DFT results

compound	space group	functional	ΔH<sub>mix</sub> relative to InGa<sub>2</sub>P<sub>3</sub> (C2/m) and InAl<sub>2</sub>P<sub>3</sub> (C2/m) [meV per atom]
monoclinic In<sub>2</sub>Al<sub>3</sub>GaP<sub>6</sub>	Cm, #8	GFN1-xTB (tight binding)	-41.83